Computed values

| Compound | Symmetry | System | Method | Remark | Result |
|---|---|---|---|---|---|
| amorphous In-Zn oxide (In:Zn = 1:2) | - | O atom (bonded to 2 In and 2 Zn; 2.71 Å from the defect) at an O vacancy holding two H (charge +2; as one H on metal and a hydroxyl; the missing O was bonded to 2 In and 2 Zn; nearest metals Zn at 2.0 Å, In at 2.1 Å, In at 2.6 Å, Zn at 3.0 Å and Zn at 3.0 Å) | DFT (r2SCAN) | such values missed their lab check; a learned potential made the glass | quadrupole coupling C_Q of ¹⁷O 1.96 MHz; field-gradient asymmetry η 0.73 |
| amorphous oxide with a metal composition of In:Ga:Zn = 1:1:4 | - | Zn atom (bonded to 4 O; 3.45 Å from the defect) at an O vacancy (charge 0; the missing O was bonded to 1 Ga and 3 Zn; nearest metals Zn at 1.5 Å, Ga at 1.6 Å, Zn at 2.2 Å, Zn at 2.6 Å and Zn at 2.8 Å) | DFT (r2SCAN) | not checked against measurements; a learned potential made the glass; includes a lasting rearrangement of the glass; with the core hole its sign may differ | initial-state Zn 1s binding-energy shift (relative to its element's mean in the defect-free film) 0.03 eV; initial-state Zn 1s binding-energy shift (relative to the same atom without the defect) 0.21 eV |
| an extra Mg atom in phosphosilicate glass with one P to eight Si | - | charge +1, Fermi level at mid-gap, mean over cells' lowest sites | HSE06 on r2SCAN geometries | not checked against measurements; the glass is a bond-switching model | solution energy (against a free Mg atom) -1.81 eV |
| α-cristobalite SiO2(101) surface with 4.9 single silanols/nm² | - | etch step (*O)3SiBr + H2O(g) → (*O)3Si(OH) + HBr(g) (H2O replacing Br), computational cell spanning 1.63 nm² in the surface plane | r2SCAN+rVV10 | not checked against measurements | adsorption energy before reaction (negative if bound) -0.65 eV; reaction energy (from the separated reactants to the separated products) -0.27 eV; reaction energy (from the separated reactants to the adsorbed products, before desorption) -0.68 eV; desorption energy of the gaseous product 0.41 eV |
| all-amorphous HfO2-on-Al2O3 stack | - | Al atom (bonded to 5 O at 1.79 to 2.19 Å; 1.7 Å from the defect's centre; 2.0 Å into the amorphous Al2O3 from the interface) at an O vacancy (charge +2; 0.3 Å into the amorphous Al2O3 from the interface) in a stack | r2SCAN ΔSCF on HSE06 geometries | atoms' shifts narrowly missed their lab check; one small model of the interface; includes a wider rearrangement of the stack; atoms move off their sites; the defect has rebonded away from its first site; the frozen core made Al's shifts 12% off in test molecules | core-level Al 2p binding-energy shift (relative to the same atom without the defect) 0.48 eV |
| gas-phase dissociation YEtCl2 → YEtCl + Cl | - | - | PBE0-D3(BJ)//ωB97X-D3(BJ) | not checked against measurements | bond dissociation energy at 0 K 5.44 eV |
| gas-phase dissociative ionization e⁻ + AlMe(OH2) → Al(OH2)⁺ + CH3 + 2 e⁻ | - | - | CCSD(T)//ωB97X-D3(BJ) | not checked against measurements | thermochemical threshold energy at 0 K 8.09 eV |
| one V atom on defect-free freestanding single-layer 1H-WSe2 | - | adatom at its binding site | r2SCAN+rVV10 | this method missed its lab check | distance from the sheet's mid-plane 3.02 Å |
| c-boron phosphide | - | oxygen at the phosphorus position | r2SCAN with HSE06 band edges | this method missed its lab check | transition level above valence band (+1/0) 0.75 eV; transition level below conduction band (+1/0) 1.21 eV |
| Rh adatom on a free-standing 1T-TiS2 monolayer with a nearest-neighbour S divacancy across the layer, one vacancy in the top and one in the bottom face | - | adatom at its binding site | r2SCAN+rVV10 | this method missed its lab check | distance from the sheet's mid-plane 1.17 Å |
| interstitial H near SiO2 on Si-strained Si0.75Ge0.25(001) | - | depth of 1.9 Å in amorphous SiO2 from interface 2, 1 O neighbor(s) in charge state +1, 1 Si neighbor(s) in charge state -1 | hybrid DFT (HSE06) | one site in one model; a lower state of another sort isn't counted; its depth differs with its charge; this method missed its lab check | transition level above valence band of Si0.75Ge0.25 (+1/-1) 0.62 eV; transition level below conduction band of Si0.75Ge0.25 (+1/-1) 0.29 eV; transition level above valence band of amorphous SiO2 (+1/-1) 4.90 eV; transition level below conduction band of amorphous SiO2 (+1/-1) 2.58 eV |
| α-alumina | R-3c | antimony at the aluminum position, M_tot = 1 μ_B at q = +1, M_tot = 0 μ_B at q = 0 | HISS | one charge is never the lowest (negative U); this method missed its lab check | transition level above valence band (+1/0) 4.77 eV; transition level below conduction band (+1/0) 4.68 eV |
| amorphous phase of InGaZnO4 (270 K/ps quench) | - | O atom (bonded to 1 In, 1 Ga and 2 Zn; to 2 In and 2 Zn without the defect; 3.78 Å from the defect) at an O vacancy holding one H (charge -1; as H on metal; the missing O was bonded to 1 In, 1 Ga and 2 Zn; nearest metals Zn at 1.7 Å, Zn at 1.8 Å, Ga at 1.8 Å, In at 2.6 Å and Zn at 3.3 Å) | HSE06 on r2SCAN geometries | such values missed their lab check; a learned potential made the glass; it may ionize in a larger cell; metals trap two of the electrons, and in HSE06 such forms are almost never as stable as charge +1 | quadrupole coupling C_Q of ¹⁷O 2.45 MHz |
| Sc-doped wurtzite GaN with Sc on 16.7% of cation sites, filling adjacent (0001) planes one after another | - | σ = 0, Ga40Sc8N48 supercell | DFT (LDA) | - | lattice constant a 3.200 Å; lattice constant c 5.192 Å |
| gas-phase electron–YH2 collision process yielding the YH⁺ fragment ion, a neutral H atom and 2 free electrons | - | - | B2GP-PLYP-D3(BJ)//ωB97X-D3(BJ) | not checked against measurements | thermochemical threshold energy at 0 K 8.79 eV |
| C15 LuRh2 | Fd-3m | r2SCAN structure | r2SCAN with spin–orbit coupling + Boltzmann transport with a constant mean free path | the same calculation in r2SCAN missed its lab check | apparent carrier density from the size of the mean Hall coefficient at 295 K 4.79 ×10²² cm⁻³; Hall mobility at 295 K per nm of mean free path 0.831 cm²/(V s) |